{"compound": "melt-quenched amorphous InGaZnO4 (quench rate 3 K/ps)", "system": "Ga atom (bonded to 5 O; 3.58 Å from the defect) at an O vacancy holding one H (charge -1; as H on metal; the missing O was bonded to 1 In, 1 Ga and 2 Zn; nearest metals Zn at 1.6 Å, Zn at 1.9 Å, Ga at 2.2 Å, In at 2.6 Å and Ga at 3.0 Å)", "method": "DFT-r2SCAN", "remark": "not checked against measurements; a learned potential made the glass; metals trap two of the electrons, and in HSE06 such forms are almost never as stable as charge +1; without the cell's charged background, about 0.2 eV higher per unit of positive charge; with the core hole its sign may differ", "initial-state Ga 1s binding-energy shift (relative to its element's mean in the defect-free film) [eV]": -0.21, "initial-state Ga 1s binding-energy shift (relative to the same atom without the defect) [eV]": 0.17}